DFT results

Task: estimate the r2SCAN meta-GGA result for Ga3AlP2SbAs (Cm) (1 + 1 superlattice).
Answer: mean bond length at the Sb site for 4-fold coordination 2.572 Å and mean bond length at the As site for 4-fold coordination 2.464 Å

Task: estimate the GGA-PBEsol result for In2Al2SbAsP2 (Pmm2) (periodic 2/2 multilayer).
Answer: mean bond length at the Sb site for 4-fold coordination 2.685 Å

Task: estimate the GGA-PBEsol result for In4P2SbAs (Pmm2) (periodic 1/1 multilayer).
Answer: mean bond length at the Sb site for 4-fold coordination 2.774 Å

Task: estimate the GGA-PBEsol result for BAlSbAs (Pm) (periodic 3/3 multilayer).
Answer: mean bond length at the Sb site for 4-fold coordination 2.454 Å and mean bond length at the As site for 4-fold coordination 2.308 Å